* CsRbAg₆Se₄ (space group No. 8): SevenNet-l3i5 (machine-learned potential) formation energy -0.44 eV per atom
* Gd₃SnS (space group No. 221): HSE magnetic moment 4.54 μB per atom